compound	symmetry	measured	theory	remark	energy of formation [eV/atom]
Pt₃Ni₅Ge₂Si₂	#156	-	PBEsol	-	-0.44
WMoGeSi₃	#38	-	PBEsol	-	-0.41
BaCl₂ (barium chloride)	#164	BaCl2 (Pnma): formation enthalpy = -205.6 kcal/mol (298 K)	optB88-vdW	doubtful: it includes the strain energy of another functional's geometry	-2.70
HfTa₂N₃	#10	-	r2SCAN	-	-1.32